Calculated properties

At the r2SCAN+rVV10 level, HF adsorbed on fluorinated β-Ga2O3(010), with 2.9 terminal F and 8.7 bridging F per nm² (coverage 0.73 per nm², intact) (remark: the surface is metastable, as it has a lower form) shows a shortest F(adsorbate)-Ga(surface) bond length of 1.95 Å, a shortest F-H···F hydrogen bond length, from the adsorbate's H to the acceptor of 1.29 Å and a largest Δd(F-H) on adsorption of 0.119 Å.